Within rev-vdW-DF2 on r²SCAN+rVV10 geometries, the reaction Al-N + NH3 → Al-NH2 + H-N of one molecule with one Al-N bond in non-crystalline AlN (at one 1.86 Å bond picked for a low product, with the attacked Al bonded to 4 N, and the leaving N to 4 Al at angles of 94°, 101° and 139° to the bond) (remark: the same calculation in r2SCAN+rVV10 missed its lab check on reaction energies; a learned potential made the glass; other bonds change too; the search is unsure in glasses with a metal; the attacked bond doesn't fully break; includes a lasting rearrangement of the glass) is found to have a reaction energy (from the free gas and the empty glass, negative if favourable) of -0.23 eV. Within HSE06, the point defect Ru_{Be} in alpha-beryllium oxide is found to have a distance from the Ru atom to its nearest neighbour, O (charge -3) of 2.00 Å, a displacement of the Ru atom from the lattice site (charge -3) of 0.28 Å, a distance from the Ru atom to its nearest neighbour, O (charge -4) of 1.96 Å and a displacement of the Ru atom from the lattice site (charge -4) of 0.54 Å. Within RPBE//rev-vdW-DF2, MoOCl₄* → MoOCl₃* + Cl* on the Si-terminated Mo₅Si₃(110) surface (remark: this method puts whole depositions too far uphill; a bond is so stretched that an adsorbate may be little more than its pieces) is found to have a reaction energy (each species adsorbed separately) of -1.22 eV. the rupture of the Si–Si bond in Si(SiH₃)F₂-SiH₃ (a cluster representing silicon) by hydrolysis in aqueous medium with HF as promoter (3 extra explicit H2O, [etchant] = 1 M, associative pathway) was studied in PBE0-D3(BJ)/SMD//B3LYP-D4 (remark: this method missed its lab check), where its Gibbs energy of the reactant complex relative to the separated reactants (25 °C) equals 33.9 kJ/mol, its Gibbs energy of the first transition state relative to the separated reactants (Si-O forms and H transfer, 25 °C) equals 55.4 kJ/mol, its Gibbs energy of the first intermediate relative to the separated reactants (adduct, 25 °C) equals 41.7 kJ/mol, its Gibbs energy of the second transition state relative to the separated reactants (Si-Si breaks, 25 °C) equals 95.4 kJ/mol, its Gibbs energy of the second intermediate relative to the separated reactants (with the bond broken and a new group on the center, 25 °C) equals 76.9 kJ/mol and its Gibbs energy of the third transition state relative to the separated reactants (4 H transfers, 25 °C) equals 77.0 kJ/mol. Within rev-vdW-DF2, the cyclo-C(CHC)CCHCHCH adsorption structure on Rh(211) (remark: this method missed its lab check) is found to have a formation energy (against CH4(g) and H2(g)) of 6.56 eV. Within scalar-relativistic r²SCAN, an isolated neutral In–La atom pair (unrestricted formalism, lowest electronic state obtained) is found to have an expectation value of S² (2.4 Å apart) of 2.03, an expectation value of S² (2.6 Å apart) of 6.01 and an expectation value of S² (2.8 Å apart) of 6.01. an isolated neutral Mg–Ar atom pair (lowest-energy electronic solution found, classical scattering integral over the repulsive part of the pair potential, energy as E_CM) was studied in scalar-relativistic CCSD(T) (remark: not checked against measurements), where its momentum-transfer cross section (at 100 eV) equals 3.12 Å², its momentum-transfer cross section (at 300 eV) equals 1.56 Å², its momentum-transfer cross section (at 1000 eV) equals 0.706 Å² and its momentum-transfer cross section (at 3000 eV) equals 0.287 Å². gaseous RhCp(py) (name: (cyclopentadienyl)(pyridine)rhodium) was studied in binary-encounter-Bethe (BEB) theory on Hartree-Fock orbitals with an ωB97M-V threshold (remark: not checked against measurements; Hartree-Fock's electronic state may differ from DFT's), where its peak total electron-impact ionization cross section equals 27.9 Å² and its electron energy at the peak of the ionization cross section equals 77 eV. CH₃NCH on Co/Si-terminated CoSi₂(110) was studied in rev-vdW-DF2 (remark: this method missed its lab check), where its formation energy (against CH4(g), NH3(g) and H2(g)) equals 1.62 eV. the reaction Rh(CH2CHCH)* → Rh* + CH2CHCH* on Si-terminated MnP-type RhSi(011) (axes b < a < c) was studied in harmonic transition-state theory on rev-vdW-DF2 (remark: this method missed its lab check on barriers; DFT didn't follow the whole path), where its log10 of the forward rate constant in s⁻¹ (200 °C) equals 8.3, its log10 of the forward rate constant in s⁻¹ (300 °C) equals 9.1, its log10 of the forward rate constant in s⁻¹ (400 °C) equals 9.7 and its log10 of the backward rate constant in s⁻¹ (300 °C, per site at unit coverages) equals 11.5. gaseous GeMe3(nPr) was studied in PBE0-D3(BJ), where its dipole moment equals 0.04 D, its HOMO energy equals -7.57 eV, its computed HOMO-LUMO gap equals 7.31 eV, its zero-point energy equals 534.3 kJ/mol, its standard entropy at 298 K equals 451 J/(mol K) and its harmonic wavenumber of the strongest infrared band equals 837 cm-1. Within HSE06 ΔSCF on r²SCAN+rVV10 geometries, a C atom (in C12H15HfO; bonded to 3 C and Hf; one of 2 alike) of the adsorbed product of the step O-Hf(MeCp)2(OMe)* + H2O + H2O → O-Hf(MeCp)2(OH)* + MeOH + H2O (earlier: Hf(MeCp)2Me(OMe) binds at O-H and loses Me as CH4) on (101)-oriented α-cristobalite SiO₂ with a single-silanol surface concentration of 4.9 × 10¹⁴ cm⁻² (coverage 0.61 × 10¹⁴ cm⁻²) (remark: not checked against measurements; the product may have lower forms) is found to have a core-level C 1s binding-energy shift (relative to C bonded to 3 C and Hf in gaseous Hf(MeCp)2Me(OMe)) of 0.54 eV. Within CCSD(T)//PBE0-D3(BJ), the gas-phase reaction InCl2(OEt) → InHCl2 + MeCHO (remark: not checked against measurements) is found to have an activation enthalpy at 298 K (one step) of 122.2 kJ/mol. the gas-phase reaction PEt3 + NH3 → PEt2(NH2) + C2H6 was studied in r²SCAN-D4//PBE0-D3(BJ) (remark: not checked against measurements; the barrier from the reactants' complex may be much higher), where its activation enthalpy at 298 K (one step, from separated reactants) equals 271.7 kJ/mol. Within r²SCAN+rVV10, the reaction Ni(Me2amd)* + H(Me2amd)(g) → Ni(Me2amd)2* + H* (on O) (Me2amd = N,N'-dimethylacetamidinate) at a top Ni atom (originally bonded to 5 O) on adsorbate-free NiO(100) (A = 1.38 nm² per surface cell) (remark: not checked against measurements; crowded by its periodic images) is found to have a reaction energy of the ligand's uptake of -1.11 eV. Within PBE0-D3(BJ)//ωB97X-D3(BJ), gaseous Zr(NEt2)⁻ (triplet, anion of: (diethylamido)zirconium) (remark: the singlet is spin-contaminated, so the true gap is probably about twice this) is found to have an electronic energy of the singlet relative to the triplet of 0.20 eV. Within ωB97M-V//ωB97X-D3(BJ), gaseous AlHF2 (name: difluorohydridoaluminium) (remark: not checked against measurements) is found to have an adiabatic electron affinity of 0.40 eV and an anion vertical detachment energy of 1.35 eV. The point defect Nb_{In} in indium phosphide (chemical potentials referenced to the elemental phases) was studied in HSE06 (remark: a hybrid suits this metal reservoir poorly; not checked against measurements), where its formation energy with Fermi level in mid gap equals 0.89 eV, its most stable charge with Fermi level in mid gap equals 0.00 e, its formation energy with Fermi level at valence band top (charge +2) equals 0.09 eV, its formation energy with Fermi level at valence band top (charge +1) equals 0.29 eV and its formation energy with Fermi level at valence band top (charge 0) equals 0.89 eV. the gas-phase ion-pair formation e⁻ + Mg(OH)(OEt) → Mg(OEt)⁺ + OH⁻ + e⁻ was studied in CCSD(T)//ωB97X-D3(BJ) (remark: not checked against measurements), where its thermochemical threshold energy at 0 K equals 10.22 eV. the gas-phase dissociative electron attachment e⁻ + Si(vinyl)F3 → SiF3 + C2H3⁻ was studied in CCSD(T)//ωB97X-D3(BJ) (remark: not checked against measurements), where its thermochemical threshold energy at 0 K equals 3.98 eV. A Hf atom (bonded to 7 O at 2.05 to 2.81 Å and 1 N at 2.82 Å; bonded to the added O; 2.8 Å into the amorphous HfO2 from the electrode's outer plane) at interstitial O (1.7 Å into the amorphous HfO2 from the electrode's outer plane) in a stack of non-crystalline HfO₂ confined between the (001) faces of two TiN electrodes was studied in r²SCAN ΔSCF (remark: atoms' shifts narrowly missed their lab check; one small model of the interface; the stack has a lower, rebuilt form; includes a wider rearrangement of the stack; atoms move off their sites; a final state screened by an electron from the metal, up to 1 eV under the poorly screened one; the oxide's binding energies are probably too high), where its difference of the Hf 4f binding energy from that of gaseous HfF4 (the solid's counted from the Fermi level, and the gas's from the vacuum level) equals -7.99 eV. Within B2GP-PLYP-D3(BJ)//ωB97X-D3(BJ), the gas-phase dissociation GeCl(OH)2 → GeCl(OH) + OH (remark: not checked against measurements) is found to have a bond dissociation energy at 0 K of 2.09 eV. wurtzite-type AlN with B substituting 8.33% of the cations in c-axis-oriented columns (variable-cell relaxation to zero stress, Al₄₄B₄N₄₈ supercell) was studied in r²SCAN+rVV10, where its longitudinal sound speed along c at open circuit equals 11.25 km/s. AlCl₃ adsorbed at the bare (111) facet of Cu₂O (molecular adsorbate, areal density 0.81 nm⁻²) was studied in HSE06-D3//r²SCAN+rVV10 (remark: not checked against measurements; distant slab atoms move, so it may depend on the cell's size; the surface is metastable, as it has a lower form), where its adsorption energy (against half a free Al2Cl6 molecule) equals -3.22 eV. Within r²SCAN, an O atom (of a hydroxyl; neighbours Zn at 2.02 Å (which has 4 O), Zn at 2.27 Å (5 O), In at 2.30 Å (6 O); H at 0.972 Å; 0.97 Å from the defect) at interstitial H (charge -1; as a hydroxyl; nearest metals Zn at 2.5 Å, In at 2.5 Å, Zn at 2.6 Å, Zn at 2.6 Å and In at 2.7 Å) in amorphous phase of In-Ga-Zn-O with 1:1:4 cation stoichiometry (remark: not checked against measurements; a learned potential made the glass; it may ionize in a larger cell; metals trap two of the electrons, and in HSE06 such forms are almost never as stable as charge +1; includes a lasting rearrangement of the glass; without the cell's charged background, about 0.2 eV higher per unit of positive charge; with the core hole its sign may differ) is found to have an initial-state O 1s binding-energy shift (relative to its element's mean in the defect-free film) of 0.39 eV and an initial-state O 1s binding-energy shift (relative to the same atom without the defect) of 0.68 eV. An ordered monolayer of the phosphonic acid C12H27O3P (R-PO(OH)2 → RPO3* + H2, R = dodecyl) on Ta(110) (clean surface) was studied in rev-vdW-DF2 (remark: not checked against measurements; a small difference, which magnifies errors), where its reaction energy per added molecule (on going from 3.72 to 4.35 per nm², negative if favourable) equals -3.5 eV and its reaction energy per added molecule (on going from 4.35 to 5.21 per nm², negative if favourable) equals -3.2 eV. Within r²SCAN, an In atom (bonded to 5 O; 3.47 Å from the defect) at an O vacancy (charge 0; the missing O was bonded to 2 Ga and 1 Zn; nearest metals Ga at 1.1 Å, Zn at 2.1 Å, Ga at 2.8 Å, Ga at 3.0 Å and Ga at 3.2 Å) in amorphous InGaZnO₄ (a-InGaZnO₄) (remark: not checked against measurements; a learned potential made the glass; with the core hole its sign may differ) is found to have an initial-state In 1s binding-energy shift (relative to its element's mean in the defect-free film) of -0.03 eV and an initial-state In 1s binding-energy shift (relative to the same atom without the defect) of -0.19 eV. Randomly placed Si atoms on W sites in tungsten carbide [#187] (defect-to-lattice-site ratio 2.9:100, corresponding to 6% of the tungsten positions) was studied in r²SCAN on PBEsol geometries, where its rough share of the projected density of states at the Fermi level (on W) equals 82 %, its rough share of the projected density of states at the Fermi level (on C) equals 17 % and its rough share of the projected density of states at the Fermi level (on Si) equals 1 %. Within RPBE on rescaled r²SCAN geometries, a free-standing 1.09 nm thick (110) film of Ir [Fm-3m] (8 atomic layers, with 9.5 H atoms/nm² adsorbed in an ordered layer on the top face, 300 K, current along [001]) (remark: not checked against measurements) is found to have a ballistic conductance per width of 14.8 G₀/nm, a ballistic conductance per cross-sectional area of 1.04 ×10¹⁵ S/m², a ratio to the bulk's ballistic conductance per area of 0.520 and a ratio to the bulk's conductivity (at the same constant relaxation time) of 0.243. Within PBEsol ΔSCF on r²SCAN+rVV10 geometries, a surface O atom (bonded to 3 Hf, and to Al of the adsorbate; 1.3 Å below the adsorbate-free surface's top heavy atom) beside intact adsorbed AlMe2(OiPr) on hydroxylated monoclinic HfO₂ (1̄11) facet with 2.3 terminal OH and 2.3 μ-OH groups per nm² (coverage 0.76 × 10¹⁴ cm⁻²) (remark: its lab check passed, but had no case like this) is found to have a core-level O 1s binding energy (from the vacuum level of the adsorbate-free surface, calibrated to one measured line) of 535.31 eV and a core-level O 1s binding-energy shift (relative to the substrate's own line) of -0.04 eV. EtOH adsorbed on bare θ-TaN(0001), ending in Ta (coverage 1.12 per nm², reacted: split into C2H5O (on Ta) and H (on Ta), 1 O-H bond opened) was studied in vdW-DF2 (remark: the same calculation in r2SCAN+rVV10 missed its lab check; the surface is metastable, as it has a lower form; other products may be lower), where its reactive adsorption energy from the gas (negative if exothermic) equals -3.28 eV. the reaction Rh(C2H5)F2* → Rh(C2H5)F* + F* on Al/Rh-terminated RhAl(110) was studied in harmonic transition-state theory on optB88-vdW//rev-vdW-DF2 (remark: the same calculation in rev-vdW-DF2 missed its lab check on barriers), where its log10 of the forward rate constant in s⁻¹ (200 °C) equals 8.8, its log10 of the forward rate constant in s⁻¹ (300 °C) equals 9.5, its log10 of the forward rate constant in s⁻¹ (400 °C) equals 10.0 and its log10 of the backward rate constant in s⁻¹ (300 °C, per site at unit coverages) equals 7.2.